DFT results

- LaInO3 (space group R3c): DFT (r2SCAN) shear modulus 55 GPa, Young's modulus 145 GPa
- Li<sub>2</sub>PtSi (space group F-43m): DFT (r2SCAN) shear modulus 52 GPa, Young's modulus 134 GPa
- Ba<sub>6</sub>Y<sub>6</sub>RhPd<sub>24</sub>Zn<sub>8</sub> (space group Amm2): DFT (r2SCAN) shear modulus 33 GPa, Young's modulus 88 GPa
- SrLaN3 (space group Cmcm): DFT (r2SCAN) shear modulus 42 GPa, Young's modulus 106 GPa
- Ti<sub>2</sub>RuCu (space group P4/mmm): DFT (r2SCAN) shear modulus 58 GPa, Young's modulus 158 GPa
- LiAgAl2TiSi3O12 (space group P21): DFT (r2SCAN) shear modulus 24 GPa, Young's modulus 65 GPa
- V<sub>4</sub>Rh<sub>16</sub>Zn<sub>19</sub>Ge (space group Pm): DFT (r2SCAN) shear modulus 69 GPa, Young's modulus 183 GPa
- Heusler ScPd<sub>2</sub>Sn (space group Fm-3m): DFT (r2SCAN) shear modulus 37.6 GPa, Young's modulus 103 GPa
- GdBi<sub>6</sub>Ge<sub>5</sub>SbTe<sub>14</sub> (space group Cm): r2SCAN+rVV10 shear modulus 20 GPa, Young's modulus 50 GPa
- In<sub>4</sub>PbBi<sub>2</sub>Te (space group P4mm): r2SCAN+rVV10 shear modulus 9 GPa, Young's modulus 24 GPa
- InAs (space group P42/mnm): DFT (r2SCAN) shear modulus 14 GPa, Young's modulus 39 GPa [measured: InAs (F-43m): shear modulus 28 GPa, Young's modulus 76 GPa (polycrystal)]
- Bi<sub>2</sub>Mg<sub>4</sub>O<sub>9</sub> (space group Pbcn): DFT (r2SCAN) shear modulus 69 GPa, Young's modulus 176 GPa